Computed values

* wurtzite GaN, substitutional Mg on the Ga site complexed with substitutional Fe on the Ga site, net charge 0, S = 2 spin state, roughly Cs-symmetric: r²SCAN on HSE06 geometries net unpaired spin on all iron atoms combined 3.49 electrons, net unpaired spin on all gallium atoms combined 0.14 electrons, net unpaired spin on all magnesium atoms combined 0.00 electrons, net unpaired spin on all nitrogen atoms combined 0.36 electrons